According to r²SCAN+rVV10, MoS<sub>2</sub> (Pa-3) (P = 2 GPa) (remark: doubtful) has a spin polarization P close to the Fermi level of -8.64 %.

According to DFT (LDA), CuAlGaTe<sub>4</sub> (P222) has an average DOS within approximately ±0.2 eV of the Fermi level of 0.489 states/eV per atom.

According to rev-vdW-DF2, Mo3WTe8 (Imm2) has a formation energy of -0.21 eV per atom.

According to evGW0@r²SCAN, C<sub>10</sub>H<sub>10</sub>O<sub>4</sub>Te<sub>2</sub> (P-1) (P = 1.5 GPa) has a computed E<sub>g</sub> (direct) of 4.914 eV.

At the DFT-PBEsol level, Ti<sub>6</sub>NiAl (Pm-3) (-0.5% equibiaxial strain in (001)) shows an average DOS within approximately ±0.2 eV of the Fermi level of 1.353 states/eV per atom, an E<sub>strained</sub> − E<sub>unstrained</sub> of 0.497 meV atom⁻¹ and a mean in-plane stress σ<sub>∥</sub> (positive = tensile) of -1.122 GPa.

According to DFT-r2SCAN, Fr<sub>2</sub>AgF<sub>6</sub> (Fm-3m) (remark: doubtful: the average over energy may be far from the value at the Fermi level itself, and can even change the other way) has an average DOS within approximately ±0.2 eV of the Fermi level of 1.141 states/eV per atom.

According to r²SCAN+D3(BJ), C8H28F6N2O4V2 (P-1) (at 1 GPa) (remark: without LO-TO splitting) has a highest Γ-point phonon frequency of 3344 cm⁻¹.

At the DFT-r2SCAN level, Mn<sub>2</sub>Ga<sub>5</sub> (P4/mbm) (+3.6% biaxial strain in (110), no Poisson relaxation) (remark: doubtful) shows an E<sub>strained</sub> − E<sub>unstrained</sub> of 19.30 meV atom⁻¹ and a mean in-plane stress σ<sub>∥</sub> (positive = tensile) of 4.095 GPa.